First-principles data

GeS$_2$ glass, one Xe atom, most stable location in one simulation box, center-to-nearest-atom distance in undisturbed glass: 3.34 Å, shortest contact: Xe···S 3.51 Å; rev-vdW-DF2 on r²SCAN+rVV10 geometries (remark: not checked against measurements; a learned potential made the glass); binding energy of the dissolved species in the host (free gas as zero, negative if bound): -0.15 eV
divanadium nitride [P$\bar{3}$1m], Si incorporated on the vanadium sublattice (Si$_\text{V}$), chemical potentials bounded by the elemental phases or spontaneous vacancy formation, competing compounds not considered; r2SCAN (remark: not checked against measurements); heat of solution of bulk silicon at the V-rich limit: 2.73 eV; heat of solution of bulk silicon at the N-rich limit: 1.09 eV
iridium monosilicide [Pnma], Ni incorporated on the Si sublattice (Ni$_\text{Si}$); r2SCAN (remark: not checked against measurements); heat of solution of nickel (references: bulk Ni and bulk Si): 2.72 eV
HfN [Fm-3m], Br trapped at a vacancy of N, Br next to 6 Hf and 12 N, including the vacancy's formation, Br taken from HBr with release of H2, removed N referred to the pure element; RPBE on rescaled r²SCAN geometries (remark: not checked against measurements); energy of solution ΔE$_{sol}$ (ZPE not included): 7.66 eV; solution energy with zero-point vibrational energy (ZPVE) evaluated at the r2SCAN level: 7.68 eV
ruthenium monosilicide [Pm$\bar{3}$m], vanadium incorporated on the Si sublattice; PBEsol on r²SCAN geometries (remark: not checked against measurements; the lone guest isn't fully relaxed; a moment differs between the k-meshes); heat of solution of vanadium (references: bulk V and bulk Si): 0.79 eV
osmium [P6$_3$/mmc], substitutional Mg impurity (Mg$_\text{Os}$); PBEsol on r²SCAN geometries (remark: not checked against measurements); dissolution energy of Mg, referenced to bulk Mg: 1.25 eV
zirconium disilicide [Cmcm], interstitial F (F$_\text{i}$), most favorable position, F surrounded by 1 Si and 1 Zr atoms, supplied by HF decomposition with H$_2$ evolution; r²SCAN+rVV10 on rescaled r²SCAN geometries (remark: not checked against measurements); energy of solution ΔE$_{sol}$ (ZPE not included): 1.85 eV; solution energy with zero-point vibrational energy (ZPVE) evaluated at the r2SCAN level: 1.81 eV
hafnium diboride [P6/mmm], Mo incorporated on the Hf sublattice (Mo$_\text{Hf}$); optB86b-vdW on r²SCAN geometries (remark: not checked against measurements; may not be converged with the cell's size); heat of solution of molybdenum (references: bulk Mo and bulk Hf): 2.40 eV
molybdenum monocarbide [P$\bar{6}$m2], Cd incorporated on the Mo sublattice (Cd$_\text{Mo}$); r2SCAN (remark: not checked against measurements); heat of solution of cadmium (references: bulk Cd and bulk Mo): 5.40 eV
excess Y atom dissolved in P-doped SiO2 glass with P:Si of 1:8, net charge +3, Fermi energy at midgap, cell average over ground-state sites; PBEsol on r²SCAN geometries (remark: not checked against measurements; the glass is a bond-switching model); dissolution energy relative to bulk Y: -0.50 eV; solution energy with a gas-phase Y atom as reference: -5.11 eV
cobalt disilicide [Fm$\bar{3}$m], interstitial Cd (Cd$_\text{i}$); optB86b-vdW on r²SCAN geometries (remark: not checked against measurements; it pushes an atom of Co off its site); dissolution energy of Cd, referenced to bulk Cd: 3.27 eV
germanium interstitial in amorphous Cu$_{50}$Zr$_{50}$, initial guess: largest voids, structure relaxed, mean across sites; RPBE on r²SCAN geometries (remark: not checked against measurements; a learned potential made the glass); dissolution energy relative to bulk Ge: -0.86 eV
yttrium interstitial in amorphous TaC, initial guess: largest voids, structure relaxed, mean across sites; r2SCAN (remark: not checked against measurements; a learned potential made the glass; an estimate, as the glass settled further at some sites; the glass settled further at some sites); dissolution energy relative to bulk Y: -1.08 eV
cobalt monosilicide [P2$_1$3], V_Si–S complex, S neighboring 7 Co and 6 Si, vacancy creation included, reference states: S$_2$(g) for added S, elemental silicon for removed Si; PBEsol on rescaled r²SCAN geometries (remark: not checked against measurements); energy of solution ΔE$_{sol}$ (ZPE not included): 1.24 eV; solution energy with zero-point vibrational energy (ZPVE) evaluated at the r2SCAN level: 1.28 eV
nickel monosilicide [Pnma], Sb incorporated on the Ni sublattice (Sb$_\text{Ni}$), chemical potentials bounded by the elemental phases or spontaneous vacancy formation, competing compounds not considered; PBEsol on r²SCAN geometries (remark: not checked against measurements); heat of solution of bulk antimony at the Ni-rich limit: 4.95 eV; heat of solution of bulk antimony at the Si-rich limit: 3.77 eV
SiOₓ glass (x = 1.75, simulated as Si$_{40}$O$_{70}$), one N2 molecule, most stable location in one simulation box, center-to-nearest-atom distance in undisturbed glass: 3.23 Å, shortest contact: N···O 3.11 Å; r²SCAN on r²SCAN+rVV10 geometries (remark: not checked against measurements; the glass is a bond-switching model); binding energy of the dissolved species in the host (free gas as zero, negative if bound): -0.07 eV